DFT results

MgO in Fm-3m, V_{O}–B_{Mg}, charge 0, spin 1/2, about Cs symmetry, nucleus: Mg with 5 O at 2.05 to 2.13 Å and 1 B at 2.48 Å, 2.48 Å from the atom with the most spin, mean of 2 alike; HSE06; CQ(²⁵Mg): -0.97 MHz; asymmetry parameter of the electric-field-gradient (EFG) tensor: 0.76; atomic spin population (Voronoi partitioning): 0.051 electrons; site-projected net spin of s character (PAW sphere): 0.004 electrons; p-orbital spin population in the atom's PAW sphere: 0.005 electrons; atomic d spin population ρd (PAW sphere): 0.001 electrons